Computed values

Within DFT (PBE), the Sc-Ti-V-Ir compound Sc₄Ti₄V₃Ir₅ (space group P4̄3m, No. 215) is found to have a calculated band-gap energy of 0.00 eV.

Cs2Ge2O3 (space group R-3m) was studied in hybrid DFT (HSE06), where its calculated band-gap energy equals 1.90 eV.

Cl₅F₂InSc₂ (space group C2/m, No. 12) was studied in r2SCAN+rVV10, where its calculated band-gap energy equals 2.55 eV.

francium rubidium hafnium fluoride (FrRbHfF₆) (space group Cm, No. 8) was studied in DFT (PBEsol), where its calculated band-gap energy equals 6.55 eV.